With hybrid DFT (HSE06), we obtain for a Ru-on-Al substitution (Ru_Al) in ordered AlSb0.75As0.25 (space group P-43m, #215) (ordered alloy) a highest stable charge state of 1 e and a lowest stable charge state of -1 e.
With DD-RSH-CAM, we obtain for an Au-on-Mo substitution (Au_Mo) in alpha-MoO3 (space group Pnma, #62) a highest stable charge state of 1 e.
Calculations on an Ag-on-Ge substitution (Ag_Ge) in ordered GeSe0.75S0.25 (space group P-1, #2) (ordered alloy, Wyckoff position 2i with 1 S and 2 Se neighbors at an average distance of 2.53 Å) with hybrid DFT (HSE06) (remark: a further charge may be stable) yield a highest stable charge state of 0.00 e and a lowest stable charge state of -1 e.
With DD-RSH-CAM, we obtain for an Ir-on-Sc substitution (Ir_Sc) in ordered Sc0.125Al0.875N (space group Cm, #8) (ordered alloy) (remark: a charge may not be stable; the carriers may be the host's own) a highest stable charge state of 3 e.